Calculations on a (100)-oriented surface of MgSiO₃ (space group C2/m) (5.2 Å thin film) with DFT (PBE) yield an E_vac − E_CBM of 3.52 eV. Calculations on a sheet of Sb8Se6Te5S with DFT-LDA (remark: doubtful) yield an E_vac − E_CBM of 4.24 eV. Calculations on a (112̄0)-oriented surface of Al₂GaP₃ (space group P3m1) (9.6 Å thin film) with DFT (PBEsol) yield an E_vac − E_CBM of 4.70 eV. Calculations on a (112̄0)-oriented surface of PbSi₉ (space group R3m) (5.9 Å thin film) with r2SCAN meta-GGA yield an E_vac − E_CBM of 3.92 eV. With DFT (PBE), we obtain for a (100)-oriented surface of AlKF₄ (space group I4̄m2) (14.6 Å thin film) an E_vac − E_CBM of 2.73 eV. Calculations on the (100) surface of HfO2 (space group Pca21) (5.2 Å film) with DFT (PBE) yield an E_vac − E_CBM of 3.20 eV. Experiment gives HfO2 (phase not stated) an electron affinity of 2.5 eV. With DFT (PBEsol), we obtain for a (100)-oriented surface of Si₅C (space group I4̄m2) (H-capped slab of thickness 5.3 Å) an E_vac − E_CBM of 3.90 eV. Calculations on a (100)-oriented surface of orthorhombic MgGeN₂ (13.7 Å thin film) with DFT-LDA yield an E_vac − E_CBM of 3.51 eV.